Computed values

Within r2SCAN+rVV10, the reaction [CH3O3S]* + Ru(EtCp)2 → EtCp* + [CH3O3S]Ru(EtCp) (Ru(EtCp)2 = bis(ethylcyclopentadienyl)ruthenium) at a full inhibitor layer of methanesulfonic acid (bound by MeSO3H + OH* → CH3SO3* + H2O; 3.4 per nm²) on amorphous SiO₂ surface bearing 4.1 OH groups per nm² (surface cell area 1.45 nm²) (remark: not checked against measurements; one patch of a glass that a learned potential made; the slab has a lower form) is found to have an energy change of reaction from isolated reactants to adsorbed products of 1.99 eV and a reaction energy between isolated reactants and isolated products of 2.81 eV.
The reaction RuO4 → RuO3* + O* at a full inhibitor layer of 2,2,6,6-tetramethyl-3,5-heptanedione (enol) (bound by Hthd → C11H19O2* + ½ H2; 1.9 per nm²) on Ru(0001) (clean surface) (surface cell area 1.57 nm²) was studied in rev-vdW-DF2//r2SCAN+rVV10 (remark: not checked against measurements; other bonds change too; the inhibitors move aside, over an unknown barrier), where its energy change of reaction from isolated reactants to adsorbed products equals -4.98 eV.
AlI* → Al* + I* on Mo(110) was studied in r2SCAN+rVV10//rev-vdW-DF2 (remark: this method puts whole depositions too far uphill), where its energy of reaction with all species adsorbed separately equals -0.53 eV.
Within rev-vdW-DF2, *Ir(CH₂CHCH₂)(CO)₃ + *H → *Ir(CO)₃ + *CH₃CHCH₂ on Ir(211) (remark: this method puts whole depositions too far uphill) is found to have an energy of reaction with all species adsorbed separately of -1.68 eV.
*CH₃C(O)CH₂O + *O → *CH₂C(O)CH₂O + *OH on Cu(111) was studied in rev-vdW-DF2 (remark: not checked against measurements), where its energy of reaction with all species adsorbed separately equals -0.09 eV.
CH₂CHCHCHO* dissociation to CH₂CHCHCO* + H* at the (211) surface of rhodium was studied in rev-vdW-DF2 (remark: not checked against measurements), where its energy of reaction with all species adsorbed separately equals 0.14 eV.
Within RPBE//rev-vdW-DF2, the reaction Al(CH3)2Cl* → Al(CH3)2* + Cl* on Al-terminated Al3Ta(110) (remark: this method puts whole depositions too far uphill) is found to have an energy of reaction with all species adsorbed separately of 0.31 eV.